Within HSE06 on r2SCAN geometries, an O atom (bonded to 1 In and 2 Ga; 2.78 Å from the defect) at interstitial H (charge -1; as a hydroxyl; nearest metals Zn at 2.3 Å, In at 2.6 Å, In at 2.7 Å, In at 2.8 Å and Ga at 2.9 Å) in a-InGaZnO4 at a low density of 4.75 g/cm³ (remark: such values missed their lab check; a learned potential made the glass; metals trap two of the electrons, and in HSE06 such forms are almost never as stable as charge +1; includes a lasting rearrangement of the glass) is found to have a ¹⁷O quadrupolar coupling constant C_Q of 5.79 MHz.